Calculated properties

Ba4Te2SeS (P2/m) by HSE => calculated lowest direct bandgap 2.35 eV, bandgap calculated with spin–orbit coupling (SOC) 2.10 eV, calculated direct band gap with SOC 2.10 eV
Cs2MgGeO4 (Pc) by HSE => calculated lowest direct bandgap 5.43 eV, bandgap calculated with spin–orbit coupling (SOC) 5.43 eV
Y2SiO4Se (Pbcm) by HSE => calculated lowest direct bandgap 3.65 eV, bandgap calculated with spin–orbit coupling (SOC) 3.59 eV
RbK2MoO4 (Fmm2) by HSE => calculated lowest direct bandgap 2.15 eV